{"compound": "O-site C with added H close to the a-Al2O3/a-In3GaZn2O8 interface", "system": "at a depth of 2.3 Å in amorphous In3GaZn2O8 from interface 1", "method": "r2SCAN meta-GGA", "remark": "one site in one model; one charge is only metastable; the glass itself may hold the carrier; the same calculation in HSE06 missed its lab check", "transition level above valence band of amorphous In3GaZn2O8 (0/-1) [eV]": 1.41}
{"compound": "O_i near the a-HfO2/a-In3GaZn2O8 interface", "system": "in amorphous HfO2, 0.8 Å from interface 2, coordinated by 3 Hf and 1 Zn in charge state 0 and by 3 Hf and 1 Zn in charge state -2", "method": "HSE06 hybrid DFT", "remark": "one site in one model; a metastable level; this method missed its lab check", "transition level above valence band of amorphous In3GaZn2O8 (0/-1) [eV]": 2.25, "transition level below conduction band of amorphous In3GaZn2O8 (0/-1) [eV]": 0.01, "transition level above valence band of amorphous HfO2 (0/-1) [eV]": 2.21, "transition level below conduction band of amorphous HfO2 (0/-1) [eV]": 3.35, "transition level above valence band of amorphous In3GaZn2O8 (-1/-2) [eV]": 1.60, "transition level below conduction band of amorphous In3GaZn2O8 (-1/-2) [eV]": 0.67}